First-principles data

When undoped CuAlSe2 (I-42d) is measured, the band gap is 2.6 eV. At the DFT (r2SCAN) level, the Sn_Se defect in chalcopyrite CuAlSe2 (1-in-16 replacement) shows a computed maximum gap around the Fermi energy of 0.482 eV and a computed highest occupied to lowest unoccupied eigenvalue gap of 0.000 eV.
According to DFT-PBEsol, the Li_Mg defect (next to 12 Mg) in Mg7Sb (magnesium antimonide) in Fm-3m (1-in-28 replacement) has a D(E) averaged from about 0.4 eV below to about 0.4 eV above EF of 0.408 states/eV per atom.
According to rev-vdW-DF2, the H_i^× defect in TiHfTaSe6 (titanium hafnium tantalum selenide) in P3m1 (periodic cell with 36 atoms) has a D(E) averaged from about 0.4 eV below to about 0.4 eV above EF of 0.408 states/eV per atom.
At the DFT (LDA) level, a (0001) film of Co-Ni compound CoNi2 (slab thickness ca. 12 Å, Miller indices {111} in the underlying cubic lattice, Fe substitution at the outermost Ni positions) shows a D(E) averaged from about 0.2 eV below to about 0.2 eV above EF of 1.425 states/eV per atom, a near-EF spin polarization of -63.90 % and a maximum site-projected spin moment of 2.277 μB.
At the PET-OMat-S (machine-learned potential) level, the Er_Mg defect in MgAl2O4 spinel (1-in-8 replacement) shows a substitution energy of 0.02 eV.
According to r2SCAN+D3(BJ)-ATM, ordered Ba0.5Sr0.5Ge in Pmc21 has a formation energy of -0.71 eV atom⁻¹.
At the HSEsol level, the Ti3Ni3GeSi2 (10-10) surface in P-62m (slab thickness = 21.0 Å) shows a work function φ of 3.59 eV.
At the hybrid DFT (HSE06) level, RbYIn2Cl6 (rubidium yttrium indium chloride) in R3 shows a computed maximum gap around the Fermi energy of 4.348 eV and a computed highest occupied to lowest unoccupied eigenvalue gap of 4.348 eV.